DFT results

compound & space group & method & remark & net magnetization [μ_B/atom] \\
\hline
Ba3PbNd8Pd4O20 & Pnc2 & hybrid DFT (HSE06) & 4f moments left out & 0.00 \\
WO$_3$ & Pnma, #62 & r2SCAN+rVV10 & - & 0.00 \\